With PET-MAD-S 1.6 (machine-learned potential), we obtain for the (110) surface of Hf5Te4 (I4/m) (22.5 Å film) a surface energy of 0.54 J/m2. With DFT (r2SCAN), we obtain for the (001) surface plane of monoclinic In3AgAu6 (P2_1/m, no. 11) (10.1 Å film) a vacuum work function of 4.30 eV. With HSE12s, we obtain for rhombohedral GeSi8C (R3m, no. 160) a density of states N(E) averaged over approximately E_F ± 0.4 eV of 0.030 states/eV per atom. With DFT (r2SCAN), we obtain for a neutral selenium vacancy (site 3 of 6) in triclinic Ga2RaSiSe6 (P1, no. 1) (30-atom cell, from the pure elements) a formation energy E_f of 2.12 eV. Calculations on carbon substituting for germanium in trigonal ordered Hf0.5Ti4.5Ge3 (P312, no. 149) (1 in 12) with SOGGA yield a density of states N(E) averaged over approximately E_F ± 0.4 eV of 0.758 states/eV per atom. Calculations on Pb substituting for Ta (next to 6 C) in TaNbCN (P3m1) (1 in 12) with r²SCAN+rVV10 yield a density of states N(E) averaged over approximately E_F ± 0.4 eV of 0.350 states/eV per atom. Calculations on triclinic ordered Mg0.25Cd0.25Hg0.5Se (P-1, no. 2) with DFT-PBEsol yield a harmonic mean of the directional hole effective masses of 0.608 m_0 and a mixing energy relative to MgHgSe2 and CdHgSe2 in the C2/c structure of 3.031 meV/atom. With mBEEF, we obtain for Sn substituting for Si in Mg2YSi2 (P2/m) (1 in 12) a density of states N(E) averaged over approximately E_F ± 0.4 eV of 0.306 states/eV per atom. Calculations on the (10-11) surface plane of trigonal Al6Cu2Ru (P-3m1, no. 164) (9.9 Å film) with DFT (r2SCAN) yield a calculated energy band gap of 0.00 eV. Calculations on the (010) surface plane of monoclinic ordered Ge0.75Si0.25 (P2_1/m, no. 11) (11.8 Å film, hydrogen-capped) with DFT (r2SCAN) yield an ionization energy of 4.51 eV. With hybrid DFT (HSE06), we obtain for Al substituting for Ge in PdPtGe (P63mc) (1 in 12) a density of states N(E) averaged over approximately E_F ± 0.4 eV of 0.267 states/eV per atom. With DFT (LDA), we obtain for a neutral Se interstitial in Cr4GeSe8 (F-43m) (26-atom cell, from the pure elements) (remark: doubtful: it includes the strain energy of another functional's geometry) a formation energy E_f of 0.88 eV.